Calculated properties

[PBEsol+SOC] orthorhombic MnNiS4 in Imma, N incorporated on the S sublattice (next to 2 Mn and 1 Ni), x_N = 12.5% (remark: not the ground state): density of states within about 0.4 eV of the Fermi level = 0.425 states/eV per atom, net spin moment of the cell = 4.359 μB, largest spin moment on one atom = 2.428 μB, largest orbital moment on one atom, in size = 0.004 μB
[hybrid DFT (HSE06)] orthorhombic Y2Cu4GaAl3 in C222, Si incorporated on the Al sublattice (4-fold site), 1/9 substitution: density of states within about 0.4 eV of the Fermi level = 0.387 states/eV per atom
[TASK] tetragonal Mg5Au3 in I4/mcm: density of states within about 0.4 eV of the Fermi level = 0.235 states/eV per atom
[r²SCAN+SOC] rhombohedral Nb2Mn3Pt in R-3m, Zn incorporated on the Pt sublattice, 1/4 substitution: density of states within about 0.4 eV of the Fermi level = 1.019 states/eV per atom
[vdW-DF-cx] Ba2GaSn6 in Fm-3m, Ge substituting for Ga, 1 in 4: density of states within about 0.4 eV of the Fermi level = 0.515 states/eV per atom
[MS-B86bl] tetragonal TaW6Mo in P4/mmm, Hf incorporated on the Ta sublattice, 1/4 substitution: density of states within about 0.4 eV of the Fermi level = 0.410 states/eV per atom
[WC] Ti6TaIn5 in Cmmm, Sn substituting for In (site 1 of 3), 20% Sn: density of states within about 0.4 eV of the Fermi level = 0.962 states/eV per atom
[r²SCAN+D3(BJ)] monoclinic Y4SiSbTe2 in P2/m: density of states within about 0.4 eV of the Fermi level = 0.277 states/eV per atom
[DFT (PBEsol)] orthorhombic La2Pd3IrSn4 in C222: density of states within about 0.4 eV of the Fermi level = 0.595 states/eV per atom
[DFT (PBEsol)] monoclinic InCoTiS3 in P21/m: density of states within about 0.4 eV of the Fermi level = 0.531 states/eV per atom, spin polarisation near the Fermi level = -10.52 %, largest spin moment on one atom = 0.638 μB
[DFT (r2SCAN)] hexagonal VRh3 in P63/mmc, neutral Rh-on-vanadium antisite, 24-atom supercell: density of states within about 0.4 eV of the Fermi level = 0.850 states/eV per atom
[hybrid DFT (HSE06)] rhombohedral Y2GaTe in R-3m: density of states within about 0.4 eV of the Fermi level = 0.339 states/eV per atom